Computed values

r2SCAN+rVV10 predicts that Hg₃AsSe₄I (space group P6₃mc, no. 186) has a bulk modulus of 28 GPa.

r2SCAN+rVV10 predicts that nickel rhodium selenide (Ni₂RhSe₆) (space group C2/m, no. 12) has a formation energy of -0.4 eV per atom.

DFT-r2SCAN predicts that the Sc-Sn compound ScSn₂ (space group Cmmm, no. 65) has a field gradient Vzz (Sc) of 0.71 ×10²¹ V/m², a field gradient's asymmetry (Sc) of 0.04, a quadrupole coupling size (Sc) of 3.77 MHz and a highest NQR line (Sc) of 0.807 MHz.

r2SCAN shifted to the HSE06 gap gives potassium magnesium rhenium nitride (KMg₂ReN₄) (space group Pmn2₁, no. 31) a refractive index at 589 nm (along a) of 2.29, a refractive index at 589 nm (along b) of 2.32 and a refractive index at 589 nm (along c) of 2.32.

DFT-r2SCAN gives the 119Sn Mössbauer spectrum of PdAgAuSn2 (space group P4/nmm) a mean isomer shift against CaSnO3 or SnO2 of 2.31 mm/s.

DFT-r2SCAN predicts that Y₂V₄Si₃C₃ (space group C2/c, no. 15) has a states at the Fermi level per eV per atom of its element (Y 4d) of 0.44, a states at the Fermi level per eV per atom of its element (V 3d) of 1.27, a states at the Fermi level per eV per atom of its element (Si 3p) of 0.13 and a states at the Fermi level per eV per atom of its element (C 2p) of 0.068.

r2SCAN shifted to the HSE06 gap gives sodium dysprosium sulfide (NaDyS₂) (space group R-3m, no. 166) (remark: 4f levels left out) an onset of direct absorption at 1 per μm of 4.09 eV, a calculated onset above band gap of 0.89 eV, an onset of direct absorption at 10 per μm of 4.13 eV, a direct absorption at 589 nm of 0.00 per μm and an efficiency of an ideal solar cell 0.5 μm thick by direct absorption of 0.0 %.

r2SCAN+rVV10 gives the 121Sb Mössbauer spectrum of Rb2YbMgSb2 (space group P-4m2) an isomer shift against InSb (Sb) of 1.15 mm/s, a quadrupole coupling (Sb) of 7.70 mm/s, a field gradient Vzz (Sb) of -17.6 ×10²¹ V/m² and a field gradient's asymmetry (Sb) of 0.67.